Crystal, Symmetry, Method, Magnetic moment per atom [μB/atom]
TiV3O9, Cc, r²SCAN+U, 0.08
Na6CuF8, I4/mmm, r2SCAN meta-GGA, 0.07
CeSc2Br6, C2/m, r²SCAN+rVV10, 0.00
Rb2NaUTe4, P2/m, r²SCAN+rVV10, 0.00
LaCo6As4, P-6m2, r2SCAN meta-GGA, 0.00
Cs2CrPu3O12, C2/m, r²SCAN+U, 0.44
CaAgCoF6, Cc, r²SCAN+U, 0.00
GdZn3N3, P6_3/mmc, r2SCAN meta-GGA, 0.00
K3ReClF6, P4/mbm, r2SCAN meta-GGA, 0.27
K2Ni2US4, C2/m, r2SCAN meta-GGA, 0.00
Rb4Cu3HgF12, Im-3m, r²SCAN+U, 0.05
Co3Pa(BO3)4, C2, r²SCAN+U, 0.00